Calculated properties

Zn3CdS4 (Amm2)
functional: HISS+SOC
remark: without LO-TO splitting
highest Γ-point phonon frequency: 359 cm-1

SnGeSTe (Pm), biaxially strained by -0.5% in the (100) plane
functional: GGA-PBEsol
remark: without LO-TO splitting
highest Γ-point phonon frequency: 220 cm-1

TaNi2 (Immm)
functional: r²SCAN
bulk modulus B: 232 GPa

Al3AsSb2 (I-4m2)
functional: r2SCAN+rVV10
hole effective mass m_h* harmonically averaged over directions: 0.218 mₑ

Ca2CdO3 (Immm)
functional: MACE-MPA-0 (machine-learned potential)
enthalpy of formation: -2.5 eV per atom

TiVC2 (P4/mmm)
functional: r2SCAN-L
volume per atom: 10 Å3/atom

W2Si (P-3m1)
functional: LDA
enthalpy of formation: 0.1 eV per atom

CdHgZn2Te4 (Cm), +1% uniaxial strain along [100]
functional: HSE
volume per atom: 32 Å3/atom

AgCNS (C2/c), +3% shear strain between [010] and [100]
functional: GGA-PBEsol
wavenumber of the lowest-lying optical phonon at the Brillouin zone centre (negative if imaginary): 28.41 cm-1
orientationally averaged electronic relative permittivity ε_r,∞: 5.067
static refractive index n(0) averaged over directions: 2.251

Cs5AuO2S (P4/mmm)
functional: SevenNet-l3i5 (machine-learned potential)
bulk modulus B: 20 GPa

BaCdPH (P63mc)
functional: r²SCAN
volume per atom: 23 Å3/atom

HgMoO4 (C2/c), ε = +2.4% along [100], all other strain components zero
functional: GGA-PBEsol
remark: without LO-TO splitting
highest Γ-point phonon frequency: 904 cm-1

Ca3Sb2S4Te2 (R-3m), +0.75% biaxial strain in the (0001) plane
functional: MACE-MPA-0+D3(BJ) (machine-learned potential)
remark: without LO-TO splitting
highest Γ-point phonon frequency: 295 cm-1

Ba2LaNbO6 (C2/m), ε = +2% along [010], all other strain components zero
functional: vdW-DF-C09
strain energy: 3.920 meV/atom
applied uniaxial stress (σ > 0 for tension): 3.855 GPa

wurtzite InAs (P6_3mc), uniaxial strain ε = +2% along [11-20]
functional: r²SCAN
strain averaged over the two transverse directions: -0.546 %

K2LiIrH6 (P-3m1)
functional: HSE
enthalpy of formation: -0.5 eV per atom